Calculated properties

| Compound | Theory | Remark | Result |
|---|---|---|---|
| Cd(0001)–MgO(001) interface | r2SCAN+rVV10 | this method failed a lab check: a work of adhesion's change between two substrates | work of separation 0.47 J m-2; adhesion energy Wad (capped at twice the metal's surface energy) 0.47 J m-2; θc 88 ° |
| FeIr on amorphous HfO2 | r²SCAN | a learned potential made the glass; this method failed a lab check: effective work function on HfO₂ | effective workfunction Φ_eff 4.531 eV |